Q: What does r2SCAN give for monoclinic Ti2Ga2O7 (space group P21/c, #14)?
A: The heat of formation is -2.67 eV atom⁻¹.

Q: What does PBEsol give for CdZnS2 (space group P-4m2)?
A: The heat of formation is -0.72 eV atom⁻¹.

Task: estimate the HSE06 result for monoclinic BiRh2PS2 (space group P21, #4).
Answer: heat of formation -0.66 eV atom⁻¹

Task: estimate the PET-OMAD-S (machine-learned potential) result for tetragonal AgScLa2 (space group P4mm, #99).
Answer: heat of formation -0.16 eV atom⁻¹

Q: What does OFR2 give for orthorhombic BiFr9Sb2 (space group Immm, #71) (remark: doubtful: it includes the strain energy of another functional's geometry)?
A: The heat of formation is -0.36 eV atom⁻¹.

Q: What does r2SCAN give for monoclinic SnZnCs2TeSe3 (space group Cm, #8)?
A: The heat of formation is -0.94 eV atom⁻¹.

Task: estimate the SCAN+rVV10 result for K2Ag2ZrTe4 (space group C222).
Answer: heat of formation -0.83 eV atom⁻¹

Task: estimate the r2SCAN+rVV10 result for monoclinic PbCs2SbH (space group P21/m, #11).
Answer: heat of formation -0.43 eV atom⁻¹